First-principles data

formula	system	theory	remark	result
amorphous In-Zn oxide (In:Zn = 1:1)	O atom (bonded to 2 In and 2 Zn at 1.98 to 2.17 Å), defect-free, quenched sample 6	r2SCAN meta-GGA	such values missed their lab check; a learned potential made the glass; the sign means little, as η is near 1	nuclear quadrupole coupling constant C_Q of ¹⁷O 3.00 MHz; η (EFG) 0.99
In-Ga-Zn oxide (amorphous, 1:4:1 metal atomic ratio)	O atom (bonded to 1 In and 2 Ga at 1.81 to 2.09 Å), pristine, quenched model 8	r2SCAN meta-GGA	such values missed their lab check; a learned potential made the glass	nuclear quadrupole coupling constant C_Q of ¹⁷O 4.58 MHz; η (EFG) 0.15
a-InGaZnO$_4$	O atom (bonded to 1 In, 1 Ga and 1 Zn; 3.70 Å from the defect) at interstitial H (charge +1; as a hydroxyl; nearest metals Zn at 2.6 Å, In at 2.6 Å, Ga at 2.6 Å, In at 2.7 Å and Zn at 2.8 Å)	LAK on r2SCAN geometries	such values missed their lab check; a learned potential made the glass; includes a lasting rearrangement of the glass	nuclear quadrupole coupling constant C_Q of ¹⁷O 4.38 MHz
amorphous ternary oxide containing indium and gallium in a mole ratio of 1 to 1	O atom (bonded to 1 In and 2 Ga; 3.41 Å from the defect) at an O vacancy (charge 0; the missing O was bonded to 3 Ga; nearest metals Ga at 1.4 Å, Ga at 1.9 Å, Ga at 2.3 Å, In at 3.4 Å and Ga at 3.7 Å)	r2SCAN meta-GGA	such values missed their lab check; a learned potential made the glass	nuclear quadrupole coupling constant C_Q of ¹⁷O 5.92 MHz; η (EFG) 0.17
amorphous In-Ga-Zn oxide (In:Ga:Zn = 4:1:1)	O atom (bonded to 4 In; 3.96 Å from the defect) at interstitial H (charge -1; as a hydroxyl; nearest metals Zn at 2.4 Å, In at 2.5 Å, Zn at 2.7 Å, In at 2.8 Å and In at 3.0 Å)	LAK on r2SCAN geometries	such values missed their lab check; a learned potential made the glass; it may ionize in a larger cell; metals trap two of the electrons, and in HSE06 such forms are almost never as stable as charge +1	nuclear quadrupole coupling constant C_Q of ¹⁷O -2.66 MHz
amorphous ternary oxide containing indium and gallium in a mole ratio of 2 to 1	O atom (bonded to 3 In and 1 Ga; 3.17 Å from the defect) at interstitial H (charge -1; as H on metal; nearest metals In at 1.9 Å, In at 2.3 Å, Ga at 3.0 Å, Ga at 3.1 Å and In at 3.2 Å)	LAK on r2SCAN geometries	such values missed their lab check; a learned potential made the glass; usually not the lowest form at this charge	nuclear quadrupole coupling constant C_Q of ¹⁷O -2.48 MHz
In-Ga-Zn oxide (amorphous, 3:1:1 metal atomic ratio)	O atom (bonded to 4 In; 2.71 Å from the defect) at an O vacancy with one H 2.9 Å away (charge -1; as H on metal; the missing O was bonded to 2 In, 1 Ga and 1 Zn; the metals nearest to the vacant site are Ga at 1.4 Å, In at 2.0 Å, In at 2.2 Å, Zn at 2.4 Å and Ga at 3.2 Å)	r2SCAN meta-GGA	such values missed their lab check; a learned potential made the glass; the structure isn't a minimum in HSE06; it may ionize in a larger cell; metals trap two of the electrons, and in HSE06 such forms are almost never as stable as charge +1; the sign means little, as η is near 1	nuclear quadrupole coupling constant C_Q of ¹⁷O -1.87 MHz; η (EFG) 0.91
amorphous Ga-Zn oxide (Ga:Zn = 1:2)	O atom (bonded to 4 Zn at 1.87 to 2.11 Å), defect-free, quenched sample 4	r2SCAN meta-GGA	such values missed their lab check; a learned potential made the glass	nuclear quadrupole coupling constant C_Q of ¹⁷O 2.67 MHz; η (EFG) 0.40
a-Ga$_2$O$_3$	O atom (bonded to 3 Ga at 1.83 to 2.02 Å), pristine, quenched model 6	HSE06 on r2SCAN geometries	such values missed their lab check; a learned potential made the glass	nuclear quadrupole coupling constant C_Q of ¹⁷O 5.70 MHz
amorphous ternary oxide containing gallium and zinc in a mole ratio of 5 to 1	O atom (bonded to 3 Ga at 1.88 to 1.90 Å), pristine, quenched model 8	r2SCAN meta-GGA	such values missed their lab check; a learned potential made the glass	nuclear quadrupole coupling constant C_Q of ¹⁷O 6.64 MHz; η (EFG) 0.18
amorphous ternary oxide containing indium and zinc in a mole ratio of 5 to 1	O atom (bonded to 4 In; 3.28 Å from the defect) at interstitial H (charge +1; as a hydroxyl; nearest metals In at 2.7 Å, Zn at 2.7 Å, In at 2.8 Å, In at 2.9 Å and In at 3.2 Å)	LAK on r2SCAN geometries	such values missed their lab check; a learned potential made the glass; includes a lasting rearrangement of the glass	nuclear quadrupole coupling constant C_Q of ¹⁷O -2.11 MHz
In-Ga-Zn oxide (amorphous, 3:2:1 metal atomic ratio)	O atom (bonded to 2 In, 1 Ga and 1 Zn at 1.98 to 2.25 Å), pristine, quenched model 5	r2SCAN meta-GGA	such values missed their lab check; a learned potential made the glass; the sign means little, as η is near 1	nuclear quadrupole coupling constant C_Q of ¹⁷O -1.95 MHz; η (EFG) 0.97
amorphous ternary oxide containing gallium and zinc in a mole ratio of 1 to 1	O atom (bonded to 2 Ga and 2 Zn; 2.92 Å from the defect) at interstitial H (charge +1; as a hydroxyl; nearest metals Zn at 2.3 Å, Ga at 2.6 Å, Ga at 2.6 Å, Zn at 2.6 Å and Zn at 2.7 Å)	r2SCAN meta-GGA	such values missed their lab check; a learned potential made the glass	nuclear quadrupole coupling constant C_Q of ¹⁷O 3.31 MHz; η (EFG) 0.51
amorphous ternary oxide containing gallium and zinc in a mole ratio of 2 to 1	O atom (bonded to 1 Ga and 2 Zn; 2.91 Å from the defect) at an O vacancy with one H 2.3 Å away (charge -1; as H on metal; the missing O was bonded to 2 Ga and 1 Zn; the metals nearest to the vacant site are Zn at 1.2 Å, Ga at 1.7 Å, Ga at 2.5 Å, Ga at 3.0 Å and Ga at 3.1 Å)	r2SCAN meta-GGA	such values missed their lab check; a learned potential made the glass; metals trap two of the electrons	nuclear quadrupole coupling constant C_Q of ¹⁷O 4.40 MHz; η (EFG) 0.62
amorphous In-Ga-Zn oxide (In:Ga:Zn = 1:3:6)	O atom (bonded to 1 Ga and 2 Zn; to 1 Ga and 3 Zn without the defect; 2.78 Å from the defect) at interstitial H (charge -1; as a hydroxyl; nearest metals Zn at 2.3 Å, Zn at 2.3 Å, Zn at 2.6 Å, Zn at 2.7 Å and In at 2.8 Å)	HSE06 on r2SCAN geometries	such values missed their lab check; a learned potential made the glass; metals trap two of the electrons, and in HSE06 such forms are almost never as stable as charge +1	nuclear quadrupole coupling constant C_Q of ¹⁷O 4.53 MHz
In-Ga-Zn oxide (amorphous, 2:3:1 metal atomic ratio)	O atom (bonded to 1 In and 2 Ga; 3.47 Å from the defect) at an O vacancy holding two H (charge 0; as two H on metals; the missing O was bonded to 1 In and 2 Ga; nearest metals Ga at 1.8 Å, In at 2.2 Å, Ga at 2.4 Å, Ga at 3.4 Å and Ga at 3.8 Å)	LAK on r2SCAN geometries	such values missed their lab check; a learned potential made the glass	nuclear quadrupole coupling constant C_Q of ¹⁷O 4.67 MHz
amorphous ternary oxide containing indium and gallium in a mole ratio of 3 to 1	O atom (bonded to 2 In and 1 Ga; 3.72 Å from the defect) at interstitial H (charge +1; as a hydroxyl; nearest metals Ga at 2.4 Å, In at 2.6 Å, In at 2.7 Å, In at 2.8 Å and In at 3.1 Å)	r2SCAN meta-GGA	such values missed their lab check; a learned potential made the glass	nuclear quadrupole coupling constant C_Q of ¹⁷O 4.86 MHz; η (EFG) 0.49
amorphous ternary oxide containing indium and zinc in a mole ratio of 1 to 5	O atom (bonded to 1 In and 3 Zn; to 2 In and 2 Zn without the defect; 2.80 Å from the defect) at an O vacancy holding one H (charge -1; as H on metal; the missing O was bonded to 2 In and 1 Zn; nearest metals In at 1.7 Å, Zn at 1.8 Å, In at 2.6 Å, Zn at 2.8 Å and In at 3.0 Å)	r2SCAN meta-GGA	such values missed their lab check; a learned potential made the glass; it may ionize in a larger cell; metals trap two of the electrons, and in HSE06 such forms are almost never as stable as charge +1	nuclear quadrupole coupling constant C_Q of ¹⁷O 2.24 MHz; η (EFG) 0.47
amorphous ternary oxide containing indium and zinc in a mole ratio of 1 to 3	O atom (of a hydroxyl; neighbours Zn at 1.99 Å (which has 4 O), Zn at 1.99 Å (4 O), Zn at 1.99 Å (4 O); H at 1.033 Å; 1.03 Å from the defect) at interstitial H (charge +1; as a hydroxyl; nearest metals Zn at 2.4 Å, Zn at 2.4 Å, Zn at 2.5 Å, Zn at 2.5 Å and In at 3.0 Å)	HSE06 on r2SCAN geometries	such values missed their lab check; a learned potential made the glass; includes a lasting rearrangement of the glass; the sign means little, as η is near 1	nuclear quadrupole coupling constant C_Q of ¹⁷O 2.50 MHz; η (EFG) 0.87
amorphous In-Ga-Zn oxide (In:Ga:Zn = 2:1:3)	O atom (bonded to 1 In, 1 Ga and 1 Zn; 3.81 Å from the defect) at an O vacancy (charge 0; the missing O was bonded to 3 In and 1 Zn; nearest metals Zn at 1.9 Å, In at 1.9 Å, In at 2.1 Å, In at 2.3 Å and Ga at 3.3 Å)	HSE06 on r2SCAN geometries	such values missed their lab check; a learned potential made the glass	nuclear quadrupole coupling constant C_Q of ¹⁷O 5.26 MHz
amorphous In-Ga-Zn oxide (In:Ga:Zn = 1:2:1)	O atom (bonded to 1 In, 1 Ga and 2 Zn; 2.84 Å from the defect) at interstitial H (charge -1; as H on metal; nearest metals Zn at 1.7 Å, Ga at 1.9 Å, Zn at 2.4 Å, Ga at 2.5 Å and In at 3.4 Å)	r2SCAN meta-GGA	such values missed their lab check; a learned potential made the glass; usually not the lowest form at this charge	nuclear quadrupole coupling constant C_Q of ¹⁷O 3.56 MHz; η (EFG) 0.24
amorphous ternary oxide containing indium and zinc in a mole ratio of 1 to 2	O atom (bonded to 2 In and 2 Zn; 2.44 Å from the defect) at an O vacancy holding one H (charge +1; as H on metal; the missing O was bonded to 2 In and 2 Zn; nearest metals Zn at 1.9 Å, In at 2.0 Å, Zn at 2.3 Å, In at 2.4 Å and Zn at 3.3 Å)	r2SCAN meta-GGA	such values missed their lab check; a learned potential made the glass	nuclear quadrupole coupling constant C_Q of ¹⁷O -1.59 MHz; η (EFG) 0.89
a-In$_2$O$_3$	O atom (neighbours In at 2.04 Å (which has 4 O), In at 2.07 Å (5 O), In at 2.13 Å (5 O); 2.83 Å from the defect) at an O vacancy (charge +2; the missing O was bonded to 3 In; nearest metals In at 2.3 Å, In at 2.4 Å, In at 3.3 Å, In at 3.4 Å and In at 4.0 Å)	HSE06 on r2SCAN geometries	such values missed their lab check; a learned potential made the glass; includes a lasting rearrangement of the glass	nuclear quadrupole coupling constant C_Q of ¹⁷O 5.12 MHz; η (EFG) 0.78
In-Ga-Zn oxide (amorphous, 1:1:2 metal atomic ratio)	O atom (bonded to 1 Ga and 3 Zn at 1.91 to 2.07 Å), pristine, quenched model 8	r2SCAN meta-GGA	such values missed their lab check; a learned potential made the glass; the sign means little, as η is near 1	nuclear quadrupole coupling constant C_Q of ¹⁷O -3.23 MHz; η (EFG) 0.97
In-Ga-Zn oxide (amorphous, 1:3:2 metal atomic ratio)	O atom (bonded to 1 In and 2 Ga; 2.64 Å from the defect) at an O vacancy holding one H (charge -1; as H on metal; the missing O was bonded to 2 In, 1 Ga and 1 Zn; nearest metals Ga at 2.1 Å, In at 2.2 Å, Zn at 2.2 Å, In at 2.4 Å and Zn at 3.2 Å)	r2SCAN meta-GGA	such values missed their lab check; a learned potential made the glass; it may ionize in a larger cell; metals trap two of the electrons, and in HSE06 such forms are almost never as stable as charge +1	nuclear quadrupole coupling constant C_Q of ¹⁷O 5.98 MHz; η (EFG) 0.20
In-Ga-Zn oxide (amorphous, 1:1:4 metal atomic ratio)	O atom (bonded to 2 Ga and 1 Zn; 3.43 Å from the defect) at an O vacancy with one H 4.2 Å away (charge -1; as H on metal; the missing O was bonded to 4 Zn; the metals nearest to the vacant site are Zn at 1.5 Å, Zn at 1.7 Å, In at 2.1 Å, Zn at 2.7 Å and Zn at 3.3 Å)	r2SCAN meta-GGA	such values missed their lab check; a learned potential made the glass; it may ionize in a larger cell; metals trap two of the electrons, and in HSE06 such forms are almost never as stable as charge +1	nuclear quadrupole coupling constant C_Q of ¹⁷O 4.94 MHz; η (EFG) 0.59
amorphous ternary oxide containing indium and gallium in a mole ratio of 1 to 2	O atom (bonded to 1 In and 2 Ga at 1.83 to 2.03 Å), pristine, quenched model 4	HSE06 on r2SCAN geometries	such values missed their lab check; a learned potential made the glass	nuclear quadrupole coupling constant C_Q of ¹⁷O 5.52 MHz
In-Ga-Zn oxide (amorphous, 5:1:3 metal atomic ratio)	O atom (bonded to 1 In, 1 Ga and 1 Zn at 1.82 to 2.17 Å) (the higher in coupling of 2 such), pristine, quenched model 6	HSE06 on r2SCAN geometries	such values missed their lab check; a learned potential made the glass	nuclear quadrupole coupling constant C_Q of ¹⁷O 5.98 MHz
In-Ga-Zn oxide (amorphous, 5:1:6 metal atomic ratio)	O atom (bonded to 4 In; 3.44 Å from the defect) at an O vacancy with one H 2.5 Å away (charge -1; as H on metal; the missing O was bonded to 3 In; the metals nearest to the vacant site are In at 1.9 Å, In at 2.2 Å, In at 2.4 Å, In at 2.5 Å and Ga at 3.6 Å)	HSE06 on r2SCAN geometries	such values missed their lab check; a learned potential made the glass; it may ionize in a larger cell; metals trap two of the electrons, and in HSE06 such forms are almost never as stable as charge +1; includes a lasting rearrangement of the glass	nuclear quadrupole coupling constant C_Q of ¹⁷O 2.43 MHz